Within r2SCAN meta-GGA, a regular C-O bond near the SiO$_{2}$/4H-SiC(1$\bar{1}$00) interface (0.4 Å into the amorphous SiO2 from interface 1, total charge 0, reaction: C-O + HF → C-F + H-O) (remark: one path at one site in one model; may include a change elsewhere in the stack; only H's modes are counted, with one too many at the saddle; not checked against measurements) is found to have a zero-point energy contribution to the forward reaction barrier for hydrogen (¹H) of 0.000 eV, a ΔE$_{ZPE}$‡ (forward, D) of 0.000 eV, a zero-point vibrational energy correction to the reverse activation barrier, ordinary hydrogen (¹H) of -0.018 eV, a zero-point energy correction to the reverse barrier for deuterium of -0.013 eV, a ZPE correction to ΔE$_{rxn}$ with ordinary hydrogen (protium) of 0.018 eV and a zero-point vibrational energy (ZPVE) correction to the energy of reaction, deuterium case of 0.013 eV.

Within r2SCAN meta-GGA, an As_2O≡Ga• centre near the interface of Al$_{2}$O$_{3}$ on cation-terminated In$_{0.5}$Ga$_{0.5}$As(001) (0.5 Å into the In0.5Ga0.5As from interface 1, the upper cation-terminated (001) face of In0.5Ga0.5As against Al2O3, total charge 0, reaction: Ga-H → bare Ga + H on a nearby anion) (remark: one path at one site in one model; only H's modes are counted; not checked against measurements) is found to have a zero-point energy contribution to the forward reaction barrier for hydrogen (¹H) of -0.060 eV, a ΔE$_{ZPE}$‡ (forward, D) of -0.042 eV, a zero-point vibrational energy correction to the reverse activation barrier, ordinary hydrogen (¹H) of -0.156 eV, a zero-point energy correction to the reverse barrier for deuterium of -0.110 eV, a ZPE correction to ΔE$_{rxn}$ with ordinary hydrogen (protium) of 0.096 eV and a zero-point vibrational energy (ZPVE) correction to the energy of reaction, deuterium case of 0.068 eV.